DFT results

InGaZnO4 in a low-density amorphous state at 4.75 g/cm³, O atom (of those within 4 Å) whose 1s level changes most at an O vacancy holding one H (charge -1; with two electrons trapped on metals)
functional: HSE06 on r²SCAN geometries
remark: such values missed their lab check; a learned potential made the glass; some sites may ionize in a larger cell; some sites aren't minima in HSE06; some sites include a lasting rearrangement of the glass; most sites are probably less stable than at charge +1
size of the quadrupole coupling C_Q of ¹⁷O (mean over the 6 sites where it's bonded to 1 In, 1 Ga and 1 Zn): 5.14 MHz